| Formula | Space group | Case | Functional | d<sub>NN</sub>(Nb–N) at q = +2 [Å] | Nb off-site displacement, q = +2 [Å] | d<sub>NN</sub>(Nb–N) at q = +1 [Å] | Nb off-site displacement, q = +1 [Å] | d<sub>NN</sub>(Nb–N) at q = 0 [Å] | Nb off-site displacement, q = 0 [Å] |
|---|---|---|---|---|---|---|---|---|---|
| ordered Ga<sub>0.125</sub>Al<sub>0.875</sub>N | Cm, monoclinic | niobium incorporated on the gallium sublattice, ordered alloy | HSE06 | 1.93 | 0.05 | 1.96 | 0.16 | 2.04 | 0.27 |